Calculated properties

compound	space group	theory	result
HoPdAs	Pnma	r²SCAN	interband ε2 (3 eV) 15; interband ε2 (5 eV) 8.8
Sc4Ru2ZnSn	R-3m	r²SCAN	calculated band gap 0.00 eV